* AgClO2Sr2 (R-3m): SevenNet-l3i5+D3(BJ) (machine-learned potential) E_form -2.15 eV/atom
* O11Sc4Ta2 (P-1): r²SCAN E_form -3.58 eV/atom
* ordered Mg0.4Hg0.4Zn0.2Te (R3m): PET-OMat-S (machine-learned potential) E_form -0.49 eV/atom
* ordered HgGe0.5Si0.5As2 (P1): GGA-PBEsol E_form 0.10 eV/atom
* ordered Ba0.5Sr0.5Au2Sn2 (P4mm): PET-OMat-S (machine-learned potential) E_form -0.60 eV/atom
* ordered TiRhGa0.5Al0.5 (P-6m2): RPA@r²SCAN E_form -0.76 eV/atom
* Al5GeRu6 (Cmmm): PET-MAD-S 1.6 (machine-learned potential) E_form -0.66 eV/atom
* Hf2PtSe6 (R-3): SCAN (remark: doubtful: it includes the strain energy of another functional's geometry) E_form -1.08 eV/atom
* Cl6CsFeMn (P-31c): SOGGA (remark: not the ground state; doubtful: it includes the strain energy of another functional's geometry) E_form -1.12 eV/atom
* LaCu (P63/mmc): optPBE-vdW E_form -0.15 eV/atom
* O4PY (P6222): r²SCAN E_form -3.10 eV/atom
* CuO6SrTe (P-31m): SevenNet-l3i5 (machine-learned potential) E_form -1.06 eV/atom
* In2B2N3As (Imm2): rev-vdW-DF2 E_form 0.11 eV/atom
* NbSi (F-43m): r²SCAN E_form 0.87 eV/atom
* ordered Nb3Al0.5Ga0.5 (Pm-3): PET-MAD-S 1.6 (machine-learned potential) E_form -0.24 eV/atom
* AgBiTe2 (P4/mmm): DFT-LDA E_form -0.01 eV/atom